CdZnAl2In2O8 (Cm) / r²SCAN / highest zone-centre vibration of the computed cell: 732.0 cm⁻¹ / energy of mixing from CdZnIn4O8 and CdZnAl4O8 in the R3m structure: 73.19 meV/atom
SrPd2Sn2 (C2/m) / MACE-MPA-0 (machine-learned potential) / lowest optical phonon at the zone centre (negative if imaginary): 65.13 cm⁻¹
HfZr2TiN4 (Pmmm) / sX-LDA / calculated band gap: 0.00 eV
Y2HfO3 (I4/mmm), keeping the Y2HfN3 lattice / r²SCAN / density of states within about 0.2 eV of the Fermi level: 0.359 states/eV per atom / Drude plasma energy (mean over directions): 5.556 eV / Drude plasma energy (in the basal plane): 6.573 eV / resistivity times mean free path, ρλ (mean over directions): 11.96 10⁻¹⁶ Ω m² / resistivity times mean free path, ρλ (in the basal plane): 9.020 10⁻¹⁶ Ω m² / resistivity times mean free path, ρλ (along c): 34.29 10⁻¹⁶ Ω m²